When vacancy-assisted diffusion of substitutional magnesium on aluminum sites in wurtzite AlN (-4 charge state) is calculated with CCSD(T) embedded in RPA+ (remark: The guest and the vacancy have formal charges of one sign, so they may repel, and be kept together only by the definition; this method missed its lab check), the energy barrier for diffusion within the (0 0 1) plane is 2.36 eV.
When the (001) surface of monoclinic MgSi$_{16}$O$_{32}$ (#10) (top layer 2 O, then Si$_{2}$O, Si$_{2}$O and 2 O) is calculated with r2SCAN, the E − E$_{VBM}$ of occupied surface states is 0.81 eV, the empty surface state depth below E$_{C}$ is 0.24 eV and the half the trace of the surface stress tensor (tensile positive) is -1.2 N/m.
When the $\mathrm{K_{i}}$ defect in rhombohedral KLaS$_{2}$ (#166) is calculated with HSE06, the transition level ε(+/0) measured from the VBM is 3.42 eV and the transition level ε(+/0) measured down from the CBM is 0.07 eV.
We ran r2SCAN with HSE06 band edges on the $\mathrm{In_{Cu}}$ defect in 3R-CuInO$_{2}$ (remark: further charges may be stable) and found that its transition level ε(2+/+) measured from the VBM is 0.50 eV, its transition level ε(2+/+) measured down from the CBM is 1.19 eV, its transition level ε(+/0) measured from the VBM is 1.18 eV and its transition level ε(+/0) measured down from the CBM is 0.51 eV.
When a random alloy of LaV0.125Y0.875O3 (Pnma) is calculated with HSE06, the calculated band gap is 3.2 eV.
We ran HSE06 on the $\mathrm{B_{Si}}$ defect in 4H-SiC (remark: shallow levels aren't counted) and found that its q$_{max}$ (most positive stable charge) is 0 e and its lowest stable charge state is -1 e.
When the $\mathrm{Sn_{Bi}}$ defect in monoclinic BiTeI (#11) (Δμ from equilibrium with the host's decomposition products) is calculated with r2SCAN+rVV10 with HSE06 band edges, the E$_{form}$ (E$_{F}$ at midgap) is 0.53 eV.
When the (100) surface of monoclinic Ag$_{3}$RhF$_{6}$ (#12) (top layer F, then Ag) is calculated with r2SCAN, the calculated band gap at the surface is 1.17 eV.
When the $\mathrm{H_{i}}$ defect in tetragonal ordered Cd$_{0.5}$Zn$_{0.5}$S (#115) is calculated with HSE06, the transition level ε(+/-) measured from the VBM is 2.16 eV and the transition level ε(+/-) measured down from the CBM is 0.38 eV.
When the (10-11) surface of millerite (NiS) (R3m) (ending in 2 S over 2 Ni) is calculated with r2SCAN, the WF is 5.6 eV.
When the $\mathrm{S_{Zn}}$ defect in rhombohedral ordered ZnSe$_{0.25}$S$_{0.75}$ (#160) (site 3a: 0 0 0.5) is calculated with HSE06 (remark: further charges may be stable), the transition level ε(+/0) measured from the VBM is 0.34 eV, the transition level ε(+/0) measured down from the CBM is 2.38 eV, the transition level ε(0/-) measured from the VBM is 1.55 eV, the transition level ε(0/-) measured down from the CBM is 1.17 eV, the transition level ε(-/2-) measured from the VBM is 1.65 eV and the transition level ε(-/2-) measured down from the CBM is 1.07 eV.
When the $\mathrm{N_{Se}}$ defect in monoclinic Cu$_{2}$B$_{2}$SeS$_{3}$ (#5) is calculated with r2SCAN with HSE06 band edges, the transition level ε(0/-) measured from the VBM is 0.09 eV and the transition level ε(0/-) measured down from the CBM is 2.48 eV.
We ran r2SCAN with HSE06 band edges on the $\mathrm{S_{i}}$ defect in orthorhombic CaSc$_{2}$S$_{4}$ (#62) (in the growth regime where the defect forms most readily) (remark: further charges may be stable) and found that its E$_{form}$ (E$_{F}$ at midgap) is 1.36 eV.
We ran r2SCAN on the (110) surface of tetragonal ZnNi$_{2}$O$_{4}$ (#88) (top layer O, then Ni$_{2}$O$_{2}$) and found that its WF is 6.1 eV.
We ran r2SCAN on the (211) surface of Tm3Ni6Al2 (Im-3m) (ending in Ni6Al2 over 2 Tm and, on the other side, ending in 2 Tm over 3 Ni) and found that its mean surface energy γ is 1.92 J m-2 and its azimuthally averaged mean surface stress (tensile > 0) is 0.8 N/m.
We ran r2SCAN with HSE06 band edges on the $\mathrm{Na_{i}}$ defect in diamond cubic Si (#227) (in the growth regime where the defect forms most readily) and found that its E$_{form}$ (E$_{F}$ at midgap) is 1.61 eV.
We ran r2SCAN+U on the (100) surface of tetragonal Ba$_{3}$CrO$_{5}$ (#140) (top layer Ba, then 2 O, from the bulk band edges) (remark: The ionisation energy lies outside the usual range, so it may be wrong) and found that its EA is -0.4 eV.
We ran HSE06 on the random-alloy phase of MgMo$_{x}$Cr$_{1-x}$O$_{4}$ (x = 0.75) (#12) and found that its calculated fundamental gap including spin–orbit effects is 4.06 eV.
We ran r2SCAN with HSE06 band edges on the $\mathrm{O_{P}}$ defect in tetragonal ZnIn$_{2}$SnP$_{4}$ (#121) (in the growth regime where the defect forms most readily) and found that its energy of formation for net charge +1 with the electron chemical potential at the VBM is 0.95 eV, its energy of formation for net charge 0 with the electron chemical potential at the VBM is 2.13 eV, its energy of formation for net charge -1 with the electron chemical potential at the VBM is 2.93 eV and its energy of formation for net charge -2 with the electron chemical potential at the VBM is 5.01 eV.
We ran r2SCAN with HSE06 band edges on the $\mathrm{F_{S}}$ defect in defect chalcopyrite ZnGa$_{2}$S$_{4}$ and found that its zero-phonon line (ZPL) for hole capture at q = -1 is 2.19 eV, its d$_{FC}$ (hole capture, initial charge state -1) is 1.26 eV, its mean energy of the phonons coupled to hole capture by a centre of charge -1 is 20 meV, its Huang–Rhys factor S (lower bound, hole capture, q = -1) is 64.2, its classical barrier for nonradiative hole capture in charge state -1 is 0.17 eV and its luminescence band maximum for radiative capture of a hole by the defect with charge -1 is 0.93 eV.
When the $\mathrm{Vac_{Ba}}$ defect in monoclinic Ba$_{3}$Si$_{4}$P$_{6}$ (#11) (site 2e, (x, y, z) = (0.91, 0.25, 0.64), μ limit with the lowest defect E$_{form}$) is calculated with r2SCAN with HSE06 band edges (remark: further charges may be stable), the E$_{form}$ (E$_{F}$ at midgap) is 0.92 eV.
When the random-alloy phase of Y$_{x}$Bi$_{1-x}$F$_{3}$ (x = 0.25) (#62) is calculated with r2SCAN, the V/N is 13 Å³ per atom.
When the $\mathrm{Sb_{Ge}}$ defect in tetragonal CuInGeSe$_{4}$ (#82) is calculated with r2SCAN+rVV10 with HSE06 band edges, the number of unpaired spins in charge state +1 is 0.00, the number of unpaired spins in charge state 0 is 1 and the number of unpaired spins in charge state -1 is 0.00.
We ran r2SCAN+rVV10 on the (10-11) surface of rhombohedral CdSnAsP (#160) (top layer half a plane of Cd, then As and, on the other side, top layer half a plane of Cd, then P) and found that its mean surface energy γ is 0.85 J m-2 and its azimuthally averaged mean surface stress (tensile > 0) is 0.9 N/m.